{"compound": "TaNbC2 (11-20)", "space_group": "#160", "system": "6.2 Å film", "method": "PBEsol", "WF [eV]": 3.96}
{"compound": "In2Ga2AlP4Sb", "space_group": "#6", "method": "PBEsol+D3(BJ)", "remark": "doubtful: it includes the strain energy of another functional's geometry", "excess enthalpy over a mechanical mixture of R3m In4AlP4Sb and R3m Ga4AlP4Sb [meV atom⁻¹]": 7.719}
{"compound": "BiSb2GaSe6", "space_group": "Cm", "system": "sheet, 1 layer", "method": "BEEF-vdW", "remark": "doubtful: it includes the strain energy of another functional's geometry", "ΔHf [eV/atom]": -0.30}
{"compound": "Pd8Cu3", "space_group": "#12", "method": "PBEsol", "lattice parameter a [angstrom]": 8.566, "b lattice parameter [angstrom]": 3.777, "cell length c [angstrom]": 9.694}